Simulation summary

SnGe2Si5 (Pmm2), -3.6% biaxial strain in the (100) plane by r2SCAN → minimum optical phonon frequency ω_min at the Γ point (imaginary modes negative) 71.32 cm-1
WSeTe (Pm) by HSE06+D3(BJ) → minimum optical phonon frequency ω_min at the Γ point (imaginary modes negative) 93.04 cm-1